near-interface Si dangling bond with three N back-bonds at Si3N4 on both polar faces of Al0.25Ga0.75N, 1.0 Å into the amorphous Si3N4 from interface 2, the N face, (000-1), of Al0.25Ga0.75N against Si3N4, total charge 0, reaction: Si• + HF → Si-F + H | HISS (remark: one path at one site in one model; not checked against measurements) | total-energy change from separated reactants to separated products -0.82 eV
Si DB with two Si and one O nearest neighbours near the interface of Si(001)/SiO2/HfO2:Al, 0.4 Å into the Si from interface 4, the lower (001) face of Si against SiO2, total charge 0, reaction: Si• + H2 → Si-H + H | LC-ωPBE (remark: one path at one site in one model; an end point may not be fully relaxed; the same calculation in HSE06 missed its lab check) | total-energy change from separated reactants to separated products 0.78 eV
Si DB with Si_2O backbonding near the Al2O3/Si(001) interface, 0.6 Å into the Si from interface 2, the lower (001) face of Si against Al2O3, total charge 0, reaction: Si• + HCl → Si-Cl + H | r²SCAN+rVV10 (remark: one path at one site in one model; an end point may not be fully relaxed; not checked against measurements) | total-energy change from separated reactants to separated products 0.08 eV
an N dangling bond (backed by three Ga) near the interface of Si3N4 on the polar faces of GaN, 0.8 Å into the GaN from interface 2, the N face, (000-1), of GaN against Si3N4, total charge 0, reaction: N• + H2 → N-H + H | HSE06 hybrid DFT (remark: one path at one site in one model; not checked against measurements) | total-energy change from separated reactants to separated products -0.32 eV
SiO2 on Si(110), Si dangling bond (backed by three Si, a centre of the Pb family) near the interface, 0.7 Å into the Si from interface 2, total charge 0, reaction: Si• + HF → Si-F + H | HSE06 hybrid DFT (remark: one path at one site in one model; an end point may not be fully relaxed; not checked against measurements) | total-energy change from separated reactants to separated products 0.60 eV